crystal  space group  method  result
TcMg2CaN4  Pmn21, no. 31  r²SCAN  electron density of states mass 4.9 m_e; effective density of conduction states at 300 K 2.7e+20 per cm³; distance to the next conduction band of its spin 0.00 eV; hole mass 5.3 m_e; hole density of states mass 9.7 m_e; effective density of valence states at 300 K 7.6e+20 per cm³
MoCrTlF6  C2/c, no. 15  r2SCAN+U  electron density of states mass 15 m_e; effective density of conduction states at 300 K 1.4e+21 per cm³; distance to the next conduction band of its spin 0.00 eV; hole density of states mass 24 m_e; effective density of valence states at 300 K 3e+21 per cm³; distance to the next valence band of its spin 0.00 eV
K3B12H12Cl  R-3m, no. 166  r²SCAN  electron density of states mass 0.46 m_e; effective density of conduction states at 300 K 8e+18 per cm³; distance to the next conduction band 0.66 eV; hole mass 3.8 m_e; hole density of states mass 8.0 m_e; effective density of valence states at 300 K 5.7e+20 per cm³
TcPm6O12  R-3, no. 148  r²SCAN  electron density of states mass 6.5 m_e; effective density of conduction states at 300 K 4.1e+20 per cm³; distance to the next conduction band of its spin 0.00 eV; distance to the conduction bottom of the other spin 0.40 eV; hole mass 9.5 m_e; hole density of states mass 13 m_e
Ba2HfSeS3  Immm  r2SCAN+rVV10  electron density of states mass 0.86 m_e; effective density of conduction states at 300 K 2e+19 per cm³; distance to the next conduction band 0.88 eV; hole mass 0.98 m_e; hole density of states mass 2.2 m_e; effective density of valence states at 300 K 8.3e+19 per cm³
Sr2Li2AsP  P-6m2, no. 187  r²SCAN  electron density of states mass 1.4 m_e; effective density of conduction states at 300 K 4e+19 per cm³; distance to the next conduction band 0.31 eV; hole mass 0.53 m_e; hole density of states mass 0.86 m_e; effective density of valence states at 300 K 2e+19 per cm³
C12H32Br2CuO10  P-1  r2SCAN+rVV10  electron density of states mass 6.4 m_e; effective density of conduction states at 300 K 4e+20 per cm³; distance to the next conduction band of its spin 3.61 eV; distance to the conduction bottom of the other spin 3.58 eV; hole mass 6.9 m_e; hole density of states mass 6.0 m_e
ordered Cs0.5K0.5C  Pnma, no. 62  r²SCAN  electron density of states mass 3.1 m_e; effective density of conduction states at 300 K 1.4e+20 per cm³; distance to the next conduction band 0.00 eV; hole mass 3.3 m_e; hole density of states mass 10 m_e; effective density of valence states at 300 K 7.9e+20 per cm³
Gd2EuO4  Fd-3m, no. 227  r²SCAN  electron density of states mass 1.1 m_e; effective density of conduction states at 300 K 3.1e+19 per cm³; distance to the next conduction band of its spin 0.00 eV; hole mass 42 m_e; hole density of states mass 42 m_e; effective density of valence states at 300 K 6.7e+21 per cm³
CoLa3SiS7  P63, no. 173  r²SCAN  electron density of states mass 1.5 m_e; effective density of conduction states at 300 K 4.8e+19 per cm³; distance to the next conduction band of its spin 0.50 eV; hole mass 4.3 m_e; hole density of states mass 7.6 m_e; effective density of valence states at 300 K 5.3e+20 per cm³
Cs4PbO4  P21/c  r2SCAN+rVV10  electron density of states mass 0.53 m_e; effective density of conduction states at 300 K 9.6e+18 per cm³; distance to the next conduction band 0.56 eV; hole mass 18 m_e; hole density of states mass 9.4 m_e; effective density of valence states at 300 K 7.3e+20 per cm³
FrAg3S2  P-3m1  r2SCAN+rVV10  electron density of states mass 1.7 m_e; effective density of conduction states at 300 K 5.8e+19 per cm³; distance to the next conduction band 0.32 eV; hole mass 0.73 m_e; hole density of states mass 1.2 m_e; effective density of valence states at 300 K 3.2e+19 per cm³
HfP2O6F2  P-3m1  r2SCAN+rVV10  electron density of states mass 1.5 m_e; effective density of conduction states at 300 K 4.6e+19 per cm³; distance to the next conduction band 0.54 eV; hole mass 2.4 m_e; hole density of states mass 3.8 m_e; effective density of valence states at 300 K 1.8e+20 per cm³
C8H9BrN2O  P21, no. 4  r2SCAN+rVV10  electron density of states mass 2.9 m_e; effective density of conduction states at 300 K 1.2e+20 per cm³; distance to the next conduction band 0.20 eV; hole mass 3.7 m_e; hole density of states mass 8.5 m_e; effective density of valence states at 300 K 6.2e+20 per cm³
C2H14F4O5SZr  P-1, no. 2  r2SCAN+rVV10  electron density of states mass 14 m_e; effective density of conduction states at 300 K 1.4e+21 per cm³; distance to the next conduction band 0.00 eV; hole mass 25 m_e; hole density of states mass 13 m_e; effective density of valence states at 300 K 1.2e+21 per cm³
RbTlUBr6  P-31c  r2SCAN+U  electron density of states mass 15 m_e; effective density of conduction states at 300 K 1.5e+21 per cm³; distance to the next conduction band of its spin 0.00 eV; distance to the conduction bottom of the other spin 0.98 eV; hole mass 6.4 m_e; hole density of states mass 3.8 m_e